amorphous InGaZnO4 of low density (5.53 g/cm³), O atom (bonded to 3 In and 1 Zn; 3.80 Å from the defect) at an O vacancy holding one H (charge -1; as H on metal; the missing O was bonded to 4 In; nearest metals In at 1.9 Å, In at 2.0 Å, In at 2.5 Å, In at 2.7 Å and Ga at 3.6 Å) by r2SCAN (remark: such values missed their lab check; a learned potential made the glass; metals trap two of the electrons, and in HSE06 such forms are almost never as stable as charge +1; includes a lasting rearrangement of the glass) => ¹⁷O quadrupole coupling constant (C_Q) -1.38 MHz, η_Q 0.74